According to r2SCAN, an O atom (bonded to 3 In at 2.05 to 2.10 Å) in amorphous InGaZnO4 (cooled at 270 K/ps) (defect-free, quenched sample 1) (remark: such values missed their lab check; a learned potential made the glass) has an oxygen-17 quadrupolar coupling C_Q of 4.12 MHz and an asymmetry η_Q of the quadrupole coupling tensor of 0.77.